RPBE on rescaled r²SCAN geometries gives a free-standing 0.46 nm diameter [10-10] nanowire of Al3Ir (P63/mmc) (8 atoms per repeat, as Al6Ir2, 300 K, current along the wire) (remark: not checked against measurements; partly reconstructed from the ideal cut) a Sharvin conductance at a Fermi-level offset of -0.2 eV of 1.63 G₀, a Sharvin conductance at a Fermi-level offset of -0.1 eV of 1.68 G₀, a Sharvin conductance at a Fermi-level offset of +0.1 eV of 3.02 G₀ and a Sharvin conductance at a Fermi-level offset of +0.2 eV of 3.35 G₀.
r2SCAN gives a free-standing 1.14 nm diameter [110] nanowire of TiAl (P4/mmm) (indices of the four-atom cell, 18 atoms per repeat, as Al9Ti9, 300 K, current along the wire) (remark: not checked against measurements; magnetic here, unlike the bulk, perhaps spuriously; another spin state competes) a Sharvin conductance at a Fermi-level offset of -0.2 eV of 6.27 G₀, a Sharvin conductance at a Fermi-level offset of -0.1 eV of 5.10 G₀, a Sharvin conductance at a Fermi-level offset of +0.1 eV of 4.80 G₀ and a Sharvin conductance at a Fermi-level offset of +0.2 eV of 5.18 G₀.